Calculated properties

Crystal & System & Method & Remark & Result \\
\hline
[Sc(H$_{3}$SiO$_{4}$)(H$_{2}$O)$_{5}$]2+ (solvent: water) & octahedral, singlet, ligand bound by 1 O, protonated at O ×3; ligand, in any protonation state: silicate & ωB97M-V/SMD//B3LYP-D4 with no outer waters & - & Wiberg bond order of the Sc–O bond to the ligand 0.78; lowest Wiberg index between scandium and an aqua ligand 0.33; highest Wiberg bond index (WBI) between Sc and a coordinated water molecule 0.37 \\
atomic O adlayer on Si-terminated HfSi(210) (b < c < a) & slab area 1.07 × 10⁻¹⁴ cm² per cell & optB88-vdW//rev-vdW-DF2 & not checked against measurements & mean formation energy per adsorbate at 0.9 per nm², against O$_{2}$(g) -4.26 eV; mean formation energy per adsorbate at 3.7 per nm², against O$_{2}$(g) -4.22 eV; mean formation energy per adsorbate at 5.6 per nm², against O$_{2}$(g) -4.18 eV; mean formation energy per adsorbate at 7.5 per nm², against O$_{2}$(g) -4.16 eV; mean formation energy per adsorbate at 9.4 per nm², against O$_{2}$(g) -4.13 eV; mean formation energy per adsorbate at 11.2 per nm², against O$_{2}$(g) -4.10 eV \\
H2S adsorbed on TiN(111), with a full layer of O in the places of the next N & coverage 1.08 per nm², intact & vdW-DF2 & not checked against measurements; an idealized termination & adsorbate binding energy E$_{b}$ (more negative = stronger binding) -0.19 eV \\
amorphous Si$_{3}$N$_{4}$, surface groups: 4.3 NH$_{2}$/nm² + 4.3 NH/nm² & reaction N-H* + TiI4 → N-TiI3* + HI, 1.16 nm² of surface per supercell & optB88-vdW//r2SCAN+rVV10 & not checked against measurements; its edge-sharing tetrahedra may be unusually reactive; one patch of a glass that a learned potential made; other bonds change too; the slab has a lower form & reaction energy including product desorption, relative to the separated reactants -0.50 eV \\
amorphous Ga2O3 & Ga atom (bonded to 5 O; 3.38 Å from the defect) at an O vacancy holding two H (charge 0; as two H on metals; the missing O was bonded to 3 Ga; nearest metals Ga at 1.8 Å, Ga at 1.8 Å, Ga at 2.5 Å, Ga at 3.1 Å and Ga at 3.5 Å) & r2SCAN & not checked against measurements; a learned potential made the glass; with the core hole its sign may differ & initial-state contribution to the Ga 1s binding energy shift from the average over Ga atoms in the defect-free film 0.13 eV; initial-state Ga 1s core-level binding energy shift relative to the same atom in the defect-free structure 0.16 eV \\
amorphous SiO$_{2}$ with a surface OH density of 4.1 nm⁻² & surface O atom (bonded to Si, and to Hf of the adsorbate; 0.7 Å below the adsorbate-free surface's top heavy atom; one of 2 alike) beside the adsorbed product of the step O-H* + O-Hf(MeCp)2(OMe)* → (O)2Hf(MeCp)2* + MeOH (earlier: Hf(MeCp)2Me(OMe) binds at O-H and loses Me as CH4), surface concentration Γ = 0.69 nm⁻² & r2SCAN on r2SCAN+rVV10 geometries & one small patch, and a learned potential made the glass; the surface is metastable, as it has a lower form; the product may have lower forms & Bader effective charge of oxygen in the ground state -1.48 e; final-state Bader charge of O, including the core-hole charge -0.84 e \\
bare (111)-oriented copper surface & ordered monolayer of the alkyne C6H10 (R-C≡CH → RCC* + ½ H2, R = butyl), areal density 5.21 nm⁻², 2-molecule supercell & r2SCAN+rVV10 on rev-vdW-DF2 geometries & not checked against measurements & average reaction energy per adsorbate (uncoated surface and gas as reference, negative = favourable) -1.20 eV; substrate work function before coating 4.95 eV \\
InGaZnO$_{4}$ (amorphous) & O atom (bonded to 2 Ga and 1 Zn; 3.57 Å from the defect) at an O vacancy holding two H (charge +2; as one H on metal and a hydroxyl; the missing O was bonded to 1 Ga and 3 Zn; nearest metals Zn at 1.8 Å, Zn at 1.9 Å, Zn at 2.7 Å, Ga at 3.1 Å and In at 3.4 Å) & HSE06 on r2SCAN geometries & such values missed their lab check; a learned potential made the glass & oxygen-17 quadrupolar coupling C_Q 3.91 MHz \\
CH$_{2}$CC on Al/Ir-terminated IrAl(110) & - & rev-vdW-DF2 & this method missed its lab check & formation energy relative to CH$_{4}$(g) and H$_{2}$(g) 4.00 eV \\
single W impurity on a lattice site in the uppermost plane of the stepped (10$\bar{1}$5) surface of Ru & - & BEEF-vdW on rescaled rev-vdW-DF2 geometries & the same calculation in rev-vdW-DF2 missed its lab check on pure metals & energy to replace one ruthenium atom with tungsten using the elemental solids as reservoirs 0.16 eV; segregation energy E$_{seg}$ with respect to the same type of site at a depth of 3.9 Å (negative if this site is favoured) 0.50 eV \\
OH-terminated amorphous Al$_{2}$O$_{3}$ (7.2 OH nm⁻²) & MoOF4 adsorbed on a full inhibitor layer of acetic acid (bound by AcOH + OH* → C2H3O2* + H2O; 5.4 per nm²), less one molecule per cell,, surface cell area 1.11 nm², p = 10 Pa & transition-state theory on rev-vdW-DF2//r2SCAN+rVV10 & not checked against measurements; a better pose may have been missed; one patch of a glass that a learned potential made; the reference layer relaxed to a lower form; the slab has a lower form; with estimated vibrations & log10 of the equilibrium fractional coverage of the molecular (non-dissociated) precursor state at 400 °C, ignoring its reactions -7.6 \\
diamond-cubic germanium & substitutional Mg impurity, ground-state structure at each charge state q & HSE06 & - & charge-state -1 relaxation volume, Fermi level pinned to the valence band edge 11.4 Å³; trace of the relaxation volume tensor for q = -1, E$_{F}$ at the CBM 3.3 Å³; change in formation energy per unit tensile biaxial strain in the (001) plane for charge state -1 with the Fermi level at the valence band maximum -67 meV/%; strain derivative of the defect formation energy for uniaxial stress along [110] (tensile strain positive), charge state -1, E$_{F}$ at the VBM, minimum over defect orientations -55 meV/%; strain coefficient of the formation energy (tension positive) for uniaxial loading along [110] with free lateral relaxation, most positive over orientations, charge -1, Fermi level at E$_{V}$ -10 meV/% \\
the reaction CH2NH* → CH2N* + H* on Ir(111) & - & optB88-vdW//rev-vdW-DF2 & the same calculation in rev-vdW-DF2 missed its lab check & activation barrier relative to the adsorbed reactant 1.32 eV; transition-state energy referenced to the vapor-phase reactant -0.49 eV \\
Be-substituted rocksalt MgO (4 Be_Mg per 16-f.u. cell) & one quasi-random cell, (001) film clamped to the lattice of VN, space group P1, pseudocubic axes a ≤ b & PBEsol & not checked against measurements & unit-cell edge length a 4.062 Å; lattice parameter b 4.068 Å; length of lattice vector c 4.273 Å; V/Z 17.64 Å³; largest absolute difference between a cell angle and 90° 1.4 deg \\
single Pt adatom on the Pt(100) surface & - & transition-state theory on r2SCAN+rVV10 & this method missed its lab check on barriers & adatom hop rate per path along the easy diffusion direction at 25 °C 3.5e-07 s⁻¹; adatom hop rate per path along the easy diffusion direction at 100 °C 0.0021 s⁻¹; adatom hop rate per path along the easy diffusion direction at 250 °C 42 s⁻¹; adatom hop rate per path along the easy diffusion direction at 400 °C 10000 s⁻¹ \\
Si(100)-(2×1)-H phase with all dimers doubly occupied as H–Si–Si–H & band of the symmetric C-H stretch of CH3 bonded to Al (2 modes per cell) at the reacting site after the step Si-H* + AlMe3 → Si-AlMe2* + CH4, computational cell 1.2 nm² in area & rev-vdW-DF2 & the product may have lower forms & intensity-weighted harmonic frequency ΣI_iω_i/ΣI_i 2916 1/cm \\
Si(001)-(2×1):H surface, apart from the reacting sites & reaction SiHCl3(g) → SiHCl2* + Cl* (dissociative adsorption; SiHCl2 goes to the As atom and Cl to the Si atom) at the two atoms of one dimer (bare Si and bare As), slab model with a 2.36 nm² lateral cell & RPBE//r2SCAN+rVV10 & not checked against measurements & ΔE$_{ads}$ before reaction (negative if bound) 0.23 eV; reaction energy relative to the separated reactants 0.49 eV \\
the aqueous cleavage of the Si-N bond of Si(NH2)2F-NHSiH3 (a cluster model of silicon nitride) by water (helped by NH4⁺) & 3 further explicit waters, etchant at 1 mol/L, associative path & LC-ωPBE-D3(BJ)/SMD//B3LYP-D4 & this method missed its lab check & ΔG(INT6) vs. separated reactants (adduct, 25 °C) -49.5 kJ mol⁻¹; Gibbs energy of the seventh transition state relative to the separated reactants (Si-N breaks, 25 °C) -26.8 kJ/mol; Gibbs free energy of the product complex relative to the separated reactants at 25 °C -69.3 kJ mol⁻¹ \\
H$_{3}$PO$_{4}$-induced splitting of the Si–N bond in a water-solvated silicon nitride cluster (Si(NH$_{2}$)$_{2}$F-NHSiH$_{3}$) & no further explicit waters, etchant at 1 mol/L, associative path & ωB97M-V/C-PCM//B3LYP-D4 & this method missed its lab check & relative Gibbs energy of the pre-reactive complex (25 °C, separated reactants as zero) 7.4 kJ mol⁻¹; activation free energy from the separated reactants to the first transition state (Si–O bond formation) at 25 °C 6.5 kJ mol⁻¹; G(first intermediate, adduct) − G(separated reactants) at 25 °C -42.9 kJ mol⁻¹; ΔG‡(TS2, H transfer) measured from the separated reactants at 25 °C -21.8 kJ mol⁻¹; G(INT2, adduct) − G(separated reactants) at 25 °C -37.4 kJ mol⁻¹; free energy at 25 °C of the third activated complex (cleavage of the Si-N bond) with the separated reactants taken as zero -8.1 kJ mol⁻¹ \\
gaseous SiH2(NHtBu) & name: (tert-butylamido)dihydridosilicon & binary-encounter-Bethe (BEB) theory on Hartree-Fock orbitals with an ωB97M-V threshold & not checked against measurements & total electron ionization (EI) cross-section maximum 16.7 Å²; electron energy at the peak of the ionisation cross section 72 eV \\
gas-phase reaction Ru(C2H5)Cp(CO)2 + SiCl(OSiH3)3 → RuCpCl(CO)2 + Si(OSiH3)3(CH2CH3) & second reactant: a molecular model of a chloride; surface modeled: silica & ωB97X-D3(BJ) & - & entropy of the singlet transition state for step 1 of 2 relative to the separated reactants at 298 K and 1 bar -243.8 J/(mol K); zero-point energy contribution to the transition-state enthalpy relative to the separated reactants (singlet pathway, step 1 of 2) 3.4 kJ mol⁻¹ \\
one Al atom on free-standing monolayer 1H-MoS2 with Nb in place of one Mo & at the transition state for passing through & r2SCAN+rVV10 & - & out-of-plane distance from the centre plane of the sheet 0.55 Å; Bader effective charge of Al, positive for electron loss 2.19 e; Al magnetic moment (Hirshfeld) 0.07 μ_B; total magnetisation 0 μ_B; minimum Al–S distance 2.12 Å; minimum Al–Mo distance 2.42 Å \\
regular Si-Si bond near the interface of SiO2 on Si(001) under 1.5% biaxial tension & 1.6 Å from interface 1 into the Si, bonds to 1 O and 3 Si & HISS & one site in one model; shallow levels aren't counted & stable charge state throughout the Si band gap 0.00 e \\
amorphous Ta2O5 with 4.7 OH per nm² & HfCl4 adsorbed on a full inhibitor layer of trimethoxy(propyl)silane (bound by Si(nPr)(OMe)3 + H* → SiC5H13O2* + CH4O; 1.6 per nm²), 1.27 nm² cell & transition-state theory on rev-vdW-DF2//r2SCAN+rVV10 & not checked against measurements; one patch of a glass that a learned potential made; the slab has a lower form; with estimated vibrations & Arrhenius activation energy E$_{a}$,des for desorption of the intact molecule, T = 250 °C 1.27 eV; common logarithm of k$_{des}$ in s⁻¹ for the molecularly adsorbed species leaving intact at 150 °C 1.9; common logarithm of k$_{des}$ in s⁻¹ for the molecularly adsorbed species leaving intact at 250 °C 4.9; common logarithm of k$_{des}$ in s⁻¹ for the molecularly adsorbed species leaving intact at 350 °C 6.8 \\